Within r²SCAN, an O guest atom in an interstitial hole of the asymmetric 64° (8 -9 1 12)/(3 2 -5 -18) grain boundary of A3 (hcp) Ru (MLFF-screened site, rank 116 out of 159 counting from the most stable, areal solute concentration 0.8 atoms/nm²) (remark: not checked against measurements) is found to have a binding energy relative to the solute's most stable bulk Ru site, negative when bound of -0.55 eV.